compound; symmetry; theory; result
Hf2Au2Zn15; R-3m; DFT (r2SCAN); "5d-projected electron count per Hf site in the occupied bands 3.8; occupied Hf 5d band centre relative to EF -2.14 eV; 5d-projected electron count per Au site in the occupied bands 9.7; occupied Au 5d band centre relative to EF -5.20 eV; 3d-projected electron count per Zn site in the occupied bands 10; occupied Zn 3d band centre relative to EF -7.91 eV"
MgAgBi; No. 160; r²SCAN+rVV10; "4d-projected electron count per Ag site in the occupied bands 9.9; occupied Ag 4d band centre relative to EF -5.29 eV; 6s-projected electron count per Bi site in the occupied bands 1.9; occupied Bi 6s band centre relative to EF -10.92 eV; 6p-projected electron count per Bi site in the occupied bands 4.0; occupied Bi 6p band centre relative to EF -2.52 eV"
ScTiNiCu; No. 216; DFT (r2SCAN); "3d-projected electron count per Sc site in the occupied bands 2.0; occupied Sc 3d band centre relative to EF -2.36 eV; 3d-projected electron count per Ti site in the occupied bands 2.9; occupied Ti 3d band centre relative to EF -1.88 eV; 3d-projected electron count per Ni site in the occupied bands 8.8; occupied Ni 3d band centre relative to EF -2.28 eV"
NiRh6Ga; No. 12; DFT (r2SCAN); "4p-projected electron count per Ga site in the occupied bands 2.2; occupied Ga 4p band centre relative to EF -4.16 eV"
armstrongite (CaZrSi6O15·2H2O); -; DFT (r2SCAN); "4d-projected electron count per Zr site in the occupied bands 1.7; centroid of the occupied Zr 4d PDOS (E_VBM = 0) -3.12 eV; 1s-projected electron count per H site in the occupied bands 0.3; centroid of the occupied H 1s PDOS (E_VBM = 0) -6.76 eV; 3p-projected electron count per Si site in the occupied bands 0.9; centroid of the occupied Si 3p PDOS (E_VBM = 0) -4.68 eV"
Ba2AlSbS5; Pnma; r²SCAN+rVV10; "3p-projected electron count per S site in the occupied bands 5.0; centroid of the occupied S 3p PDOS (E_VBM = 0) -1.75 eV"
LaMg9Al2; I41/amd; DFT (r2SCAN); "5d-projected electron count per La site in the occupied bands 2.8; occupied La 5d band centre relative to EF -1.38 eV; 4f-projected electron count per La site in the occupied bands 0.1; occupied La 4f band centre relative to EF -0.90 eV; 3p-projected electron count per Al site in the occupied bands 3.7; occupied Al 3p band centre relative to EF -2.52 eV"
α-Sm2S3; -; DFT (r2SCAN); "5d-projected electron count per Sm site in the occupied bands 1.8; 3p-projected electron count per S site in the occupied bands 4.7; centroid of the occupied S 3p PDOS (E_VBM = 0) -2.10 eV"
C12H8Cl2N4Pd; No. 14; r²SCAN+rVV10; "4d-projected electron count per Pd site in the occupied bands 8.7; centroid of the occupied Pd 4d PDOS (E_VBM = 0) -1.94 eV; 2p-projected electron count per C site in the occupied bands 2.4; centroid of the occupied C 2p PDOS (E_VBM = 0) -5.53 eV; 2p-projected electron count per N site in the occupied bands 3.3; centroid of the occupied N 2p PDOS (E_VBM = 0) -4.64 eV"
Sc4Zr2Sn3C3; No. 15; DFT (r2SCAN); "3d-projected electron count per Sc site in the occupied bands 1.8; 4d-projected electron count per Zr site in the occupied bands 2.9; 5s-projected electron count per Sn site in the occupied bands 1.5; occupied Sn 5s band centre relative to EF -7.16 eV; 5p-projected electron count per Sn site in the occupied bands 2.9; occupied Sn 5p band centre relative to EF -2.48 eV"
i-MAX Y2W4Al3C3; -; DFT (r2SCAN); "2p-projected electron count per C site in the occupied bands 3.2; occupied C 2p band centre relative to EF -5.01 eV"
TiOSCl6; No. 2; r²SCAN+U+rVV10; "3d-projected electron count per Ti site in the occupied bands 2.2; centroid of the occupied Ti 3d PDOS (E_VBM = 0) -2.26 eV; 2p-projected electron count per O site in the occupied bands 4.7; centroid of the occupied O 2p PDOS (E_VBM = 0) -4.25 eV; 3p-projected electron count per S site in the occupied bands 2.4; centroid of the occupied S 3p PDOS (E_VBM = 0) -5.52 eV"
Ba2OClF; No. 156; r²SCAN+rVV10; "2p-projected electron count per F site in the occupied bands 5.8; centroid of the occupied F 2p PDOS (E_VBM = 0) -4.38 eV"
Sc3As; No. 63; DFT (r2SCAN); "3d-projected electron count per Sc site in the occupied bands 1.9; occupied Sc 3d band centre relative to EF -1.42 eV; 4s-projected electron count per As site in the occupied bands 1.6; occupied As 4s band centre relative to EF -11.69 eV; 4p-projected electron count per As site in the occupied bands 4.1; occupied As 4p band centre relative to EF -3.77 eV"
Mg3Ga2Sn2; No. 12; DFT (r2SCAN); "4s-projected electron count per Ga site in the occupied bands 1.4; occupied Ga 4s band centre relative to EF -6.05 eV; 4p-projected electron count per Ga site in the occupied bands 2.5; occupied Ga 4p band centre relative to EF -3.17 eV; 5s-projected electron count per Sn site in the occupied bands 1.5; occupied Sn 5s band centre relative to EF -7.40 eV"
V6GaP; No. 200; DFT (r2SCAN); "3p-projected electron count per P site in the occupied bands 3.8; occupied P 3p band centre relative to EF -4.84 eV"
Tb4OsCl4; No. 15; r²SCAN+rVV10; "5d-projected electron count per Tb site in the occupied bands 1.9; centroid of the occupied Tb 5d PDOS (E_VBM = 0) -2.70 eV; 5d-projected electron count per Os site in the occupied bands 6.9; centroid of the occupied Os 5d PDOS (E_VBM = 0) -2.42 eV; 3p-projected electron count per Cl site in the occupied bands 5.4; centroid of the occupied Cl 3p PDOS (E_VBM = 0) -6.38 eV"
Chevrel-phase KMo6S8; -; DFT (r2SCAN); "3p-projected electron count per K site in the occupied bands 6.0; occupied K 3p band centre relative to EF -13.52 eV; 4d-projected electron count per Mo site in the occupied bands 5.1; occupied Mo 4d band centre relative to EF -2.66 eV; 3p-projected electron count per S site in the occupied bands 4.5; occupied S 3p band centre relative to EF -3.58 eV"
C7H5KOS; C2/c; r²SCAN+rVV10; "3p-projected electron count per K site in the occupied bands 6.0; centroid of the occupied K 3p PDOS (E_VBM = 0) -12.28 eV; 1s-projected electron count per H site in the occupied bands 0.7; centroid of the occupied H 1s PDOS (E_VBM = 0) -5.98 eV; 2p-projected electron count per C site in the occupied bands 2.8; centroid of the occupied C 2p PDOS (E_VBM = 0) -4.87 eV"
ZnNiP2O7; No. 14; r²SCAN+U; "3d-projected electron count per Zn site in the occupied bands 10; centroid of the occupied Zn 3d PDOS (E_VBM = 0) -4.04 eV; 3d-projected electron count per Ni site in the occupied bands 8.2; centroid of the occupied Ni 3d PDOS (E_VBM = 0) -2.33 eV; 3p-projected electron count per P site in the occupied bands 1.1; centroid of the occupied P 3p PDOS (E_VBM = 0) -5.74 eV"
TlMnSbSe3; No. 11; r²SCAN+rVV10; "6s-projected electron count per Tl site in the occupied bands 1.9; centroid of the occupied Tl 6s PDOS (E_VBM = 0) -4.71 eV; 6p-projected electron count per Tl site in the occupied bands 1.0; 3d-projected electron count per Mn site in the occupied bands 5.4; centroid of the occupied Mn 3d PDOS (E_VBM = 0) -2.84 eV; 5s-projected electron count per Sb site in the occupied bands 1.9"
K2PbZrTe4; P2/m; r²SCAN+rVV10; "3p-projected electron count per K site in the occupied bands 6.0; centroid of the occupied K 3p PDOS (E_VBM = 0) -14.35 eV; 6s-projected electron count per Pb site in the occupied bands 1.9; centroid of the occupied Pb 6s PDOS (E_VBM = 0) -7.44 eV; 6p-projected electron count per Pb site in the occupied bands 1.8; 4d-projected electron count per Zr site in the occupied bands 2.7"
Sr2YAu4Ga3; P-4m2; DFT (r2SCAN); "4p-projected electron count per Ga site in the occupied bands 2.7; occupied Ga 4p band centre relative to EF -2.73 eV"
Ti2CuIn; No. 123; DFT (r2SCAN); "5p-projected electron count per In site in the occupied bands 2.5; occupied In 5p band centre relative to EF -3.24 eV"
CsK2Hg2Br7; No. 139; r²SCAN+rVV10; "4p-projected electron count per Br site in the occupied bands 5.6; centroid of the occupied Br 4p PDOS (E_VBM = 0) -1.64 eV"
Fe5Ga2Al; No. 139; DFT (r2SCAN); "3d-projected electron count per Fe site in the occupied bands 6.8; occupied Fe 3d band centre relative to EF -2.70 eV; 4s-projected electron count per Ga site in the occupied bands 1.2; occupied Ga 4s band centre relative to EF -7.68 eV; 4p-projected electron count per Ga site in the occupied bands 2.6; occupied Ga 4p band centre relative to EF -4.22 eV"
CaScGa2; No. 38; DFT (r2SCAN); "3d-projected electron count per Sc site in the occupied bands 1.6; occupied Sc 3d band centre relative to EF -1.15 eV; 4s-projected electron count per Ga site in the occupied bands 1.3; occupied Ga 4s band centre relative to EF -6.05 eV; 4p-projected electron count per Ga site in the occupied bands 2.8; occupied Ga 4p band centre relative to EF -1.76 eV"
KPdZrF7; Pnna; DFT (r2SCAN); "3p-projected electron count per K site in the occupied bands 6.0; centroid of the occupied K 3p PDOS (E_VBM = 0) -10.99 eV; 4d-projected electron count per Pd site in the occupied bands 8.3; centroid of the occupied Pd 4d PDOS (E_VBM = 0) -1.46 eV; 4d-projected electron count per Zr site in the occupied bands 1.5; centroid of the occupied Zr 4d PDOS (E_VBM = 0) -4.60 eV"
LaMg2Zn3; P6/mmm; DFT (r2SCAN); "5d-projected electron count per La site in the occupied bands 3.1; occupied La 5d band centre relative to EF -1.66 eV; 4f-projected electron count per La site in the occupied bands 0.2; occupied La 4f band centre relative to EF -1.01 eV; 3d-projected electron count per Zn site in the occupied bands 10; occupied Zn 3d band centre relative to EF -7.33 eV"
MgPd7Cu4; No. 2; DFT (r2SCAN); "4d-projected electron count per Pd site in the occupied bands 9.5; occupied Pd 4d band centre relative to EF -2.59 eV; 3d-projected electron count per Cu site in the occupied bands 9.8; occupied Cu 3d band centre relative to EF -2.16 eV"
BaPdIn5; P4/mmm; DFT (r2SCAN); "5p-projected electron count per Ba site in the occupied bands 5.9; occupied Ba 5p band centre relative to EF -13.35 eV; 4d-projected electron count per Pd site in the occupied bands 9.3; occupied Pd 4d band centre relative to EF -3.32 eV; 5s-projected electron count per In site in the occupied bands 1.3; occupied In 5s band centre relative to EF -5.08 eV"
CsPbSeF; No. 166; r²SCAN+rVV10; "5p-projected electron count per Cs site in the occupied bands 5.9; centroid of the occupied Cs 5p PDOS (E_VBM = 0) -8.44 eV; 6s-projected electron count per Pb site in the occupied bands 1.9; centroid of the occupied Pb 6s PDOS (E_VBM = 0) -7.30 eV; 6p-projected electron count per Pb site in the occupied bands 1.3; centroid of the occupied Pb 6p PDOS (E_VBM = 0) -2.78 eV"